Computed values

Crystal  Space group  Case  experiment  Theory  Calculated band gap [eV]
Sc<sub>4</sub>In<sub>2</sub>GaN<sub>7</sub>  R3m  -  -  HSE06  2.1
CaO  -  -1.6% biaxial strain in the (111) plane  unstrained CaO (rock-salt, Fm-3m): band gap = 7.09 eV  DD-RSH-CAM  7.1